Calculated properties

We ran r2SCAN+rVV10 on a gain peak (mostly the O-H stretch of hydrogen-bonded OH bonded to Hf and Si) in the infrared difference spectrum (after less before, reacting groups only, field normal to the surface, 20 cm-1 line width) of the step O-Hf(C5H5)(OH)2* + H2O → O-Hf(OH)3* + CpH (earlier: HfCp(NMe2)3 binds at O-H and loses NMe2 as HNMe2, then H2O replaces the grafted group's NMe2 with OH, releasing HNMe2 (twice)) on α-cristobalite SiO2(101) with 4.9 single silanols per nm² (1.6 nm² cell) (remark: not checked against measurements; the product may have lower forms) and found that its increase in IIR per cell, reported as one line of the same peak amplitude is 150 km/mol.

We ran r2SCAN+rVV10 on a gain peak (mostly the Si-H stretch of SiH3 bonded to Si; the highest in wavenumber of 3 such) in the infrared difference spectrum (after less before, reacting groups only, field normal to the surface, 20 cm-1 line width) of the step Si2H6(g) → Si2H5* + H* (at neighbouring atoms of two dimers in one row (bare Si and bare Ge)) on clean Si(001)-2×1 (2.4 nm² cell) (remark: not checked against measurements; the product may have lower forms) and found that its increase in IIR per cell, reported as one line of the same peak amplitude is 51 km/mol.